Calculated properties

Crystal & Symmetry & Case & Functional & Result \\
\hline
Ga$_{2}$Sr & P6/mmm, hexagonal & (10-11)-oriented surface, Ga termination above Sr & r2SCAN & tensile surface stress averaged over directions 0.3 N/m \\
H$_{2}$O$_{5}$Sr$_{3}$V$_{2}$ & Immm, orthorhombic & (101)-oriented surface, Sr termination above O, from the bulk band edges & r2SCAN & ionization energy 2.5 eV \\